Formula, Space group, Case, Theory, Remark, Result
NbWS4, Cm, "nanosheet, 2 layers thick", LDA, -, density of states within about 0.2 eV of the Fermi level 0.495 states/eV per atom
FeB-type YNi, Pnma, "(010) surface, 4.1 Å film", PBEsol, doubtful, density of states within about 0.2 eV of the Fermi level 0.504 states/eV per atom
(010)-oriented WMoGeSi3 surface, Amm2, t_film = 4.6 Å, PBEsol, -, density of states within about 0.2 eV of the Fermi level 0.651 states/eV per atom
(11-20)-oriented ordered Zr0.5Ti0.5C surface, R-3m, t_film = 4.8 Å, LDA, -, density of states within about 0.2 eV of the Fermi level 0.530 states/eV per atom
LiAuSn, -, "(10-10)-oriented film, approximately 8 Å thick, with Zn on the outermost Sn sites", PBE, -, density of states within about 0.2 eV of the Fermi level 0.325 states/eV per atom
Si2CGe, Pmn2_1, -, PBEsol, -, density of states within about 0.2 eV of the Fermi level 0.137 states/eV per atom
(001)-oriented MnGaGe surface, P4/nmm, t_film = 17.6 Å, PBEsol, -, density of states within about 0.2 eV of the Fermi level 0.544 states/eV per atom; spin polarisation near the Fermi level 8.76 %; largest spin moment on one atom 2.285 μB
(010)-oriented PdAuSn8 surface, C222, t_film = 17.3 Å, PBEsol, doubtful, density of states within about 0.2 eV of the Fermi level 0.458 states/eV per atom
(100)-oriented ordered Zr0.5Ti0.5Si surface, Pmn2_1, t_film = 7.5 Å, LDA, -, density of states within about 0.2 eV of the Fermi level 0.620 states/eV per atom
MnFe2Co, P4mm, "(110) surface, 8.0 Å film", rev-vdW-DF2, -, density of states within about 0.2 eV of the Fermi level 1.300 states/eV per atom; spin polarisation near the Fermi level 12.59 %; largest spin moment on one atom 3.080 μB
AlB2, P6/mmm, "(11-20) surface, 6.0 Å film", LDA, -, density of states within about 0.2 eV of the Fermi level 0.234 states/eV per atom
TiTaC2, R-3m, -, PBEsol, -, density of states within about 0.2 eV of the Fermi level 0.290 states/eV per atom
β-MoGe2, I4/mmm, -, PBEsol, -, density of states within about 0.2 eV of the Fermi level 0.257 states/eV per atom; mean Fermi velocity 3.884 10⁵ m/s
PdPb2, I4/mcm, "(101) surface, 11.3 Å film", LDA, doubtful, density of states within about 0.2 eV of the Fermi level 0.418 states/eV per atom
Sb, -, "(0001)-oriented film, thickness ≈ 15 Å", PBEsol, -, density of states within about 0.2 eV of the Fermi level 0.132 states/eV per atom
WNi4, I4/m, -, revPBE, -, density of states within about 0.2 eV of the Fermi level 0.906 states/eV per atom